First-principles data

Task: estimate the RPBE result for Ru at the coincidence interface of Ir(111) with TiN(001) (one solute atom per 1.02 nm², matched at 16:11 surface cells, rotated by 4.3°, TiN strained by 3.6% and 0.3%) (remark: not checked against measurements; an idealized interface, with no sites tried inside the TiN).
Answer: segregation energy from a substitutional site in bulk Ir (negative if bound) (most stable site) 0.00 eV

Q: What does r²SCAN give for Ta solute at the fcc Ir Σ5 (001) twist grain boundary (1 solute atom per 0.74 nm²) (remark: this method missed its lab check)?
A: The segregation energy from a substitutional site in bulk Ir (negative if bound) (most stable site) is -0.24 eV.